First-principles data

With r²SCAN, we obtain for GeO4Zr (Pmn2_1) a mass per unit volume of 5.694 g/cm³, a mean NN distance of 1.938 Å, a lattice parameter a of 3.093 Å, a unit-cell parameter b of 9.326 Å, a cell length c of 4.608 Å and an average distance from the Zr site to its 6 nearest neighbors of 2.082 Å.
With PBEsol, we obtain for InSc2N3 (I-4m2) a cell volume per atom of 14.6 Å³/atom.